Simulation summary

Q: What does LDA give for Cs2Zn2B2As3PO16 (P1)?
A: The density is 4.132 g/cm³, the mean distance to the nearest neighbour is 1.695 Å, the lattice constant a is 7.466 Å, the lattice constant b is 7.891 Å, the lattice constant c is 8.005 Å and the mean distance from P to its 4 nearest neighbours is 1.542 Å.